Computed values

When ScPtCu₄ in #216 is calculated with LDA, the crystal density is 10.73 g/cm³, the mean nearest-neighbour distance is 2.515 angstrom, the unit-cell parameter a is 6.739 angstrom and the avg. NN distance at the Sc site (16 neighbors) is 2.825 angstrom.
We ran PBE on TaInS₂ in #194 (remark: without LO-TO splitting) and found that its highest phonon wavenumber at q = 0 (without LO–TO splitting) is 383 1/cm.